Task: estimate the r2SCAN on HSE06 geometries result for the complex formed by an O-on-N substitution and the B vacancy (O_{N}–V_{B}) in zinc blende BN (charge 0, spin 1, about C3v symmetry, nucleus: B with 4 N at 1.52 to 1.58 Å, 1.52 Å from the atom with the most spin, mean of 6 alike).
Answer: quadrupole coupling eQVzz/h of ¹¹B -0.48 MHz and net spin on the atom (in its Voronoi cell) -0.004 electrons